Calculated properties

Task: estimate the HSE06 (relaxed in HSE06) result for a single Cl-for-O substitution in an amorphous oxide with cation composition In:Ga:Zn = 3:1:1 (remark: a learned potential made the glass; not checked against measurements).
Answer: standard deviation over sites of the reaction energy of filling the O vacancy (from ½Cl2, charge 0 when empty and +1 when filled, Fermi level at the conduction band minimum) 0.55 eV and standard deviation over sites of the reaction energy of filling the O vacancy (from ½Cl2, charge +2 when empty and +1 when filled, Fermi level at the conduction band minimum) 0.64 eV

Q: What does DD-PBE0 give for a single Cl-for-O substitution in an amorphous oxide with cation composition In:Ga:Zn = 2:1:2 (remark: a learned potential made the glass; not checked against measurements)?
A: The standard deviation over sites of the reaction energy of filling the O vacancy (from ½Cl2, charge +2 when empty and +1 when filled, Fermi level at the conduction band minimum) is 0.51 eV.

Q: What does DD-PBE0 give for F on O's site in amorphous In-Ga-Zn oxide (In:Ga:Zn = 1:3:2) (remark: a learned potential made the glass; not checked against measurements; the sites that gave a value needn't be typical)?
A: The standard deviation over sites of the reaction energy of filling the O vacancy (from ½F2, charge 0 when empty and +1 when filled, Fermi level at the conduction band minimum) is 0.34 eV.

Q: What does r2SCAN meta-GGA give for one Cl atom replacing one O atom in a-InGaZnO$_{4}$ at a reduced density of 5.24 g/cm³ (remark: a learned potential made the glass; not checked against measurements)?
A: The standard deviation over sites of the reaction energy of filling the O vacancy (from ½Cl2, charge +2 when empty and +1 when filled, Fermi level at the conduction band minimum) is 0.44 eV.

Q: What does HISS give for substitutional Cl on the O site in amorphous Ga-Zn-O (Ga:Zn = 1:5) (remark: a learned potential made the glass; not checked against measurements)?
A: The standard deviation over sites of the reaction energy of filling the O vacancy (from ½Cl2, charge +2 when empty and +1 when filled, Fermi level at the conduction band minimum) is 0.74 eV.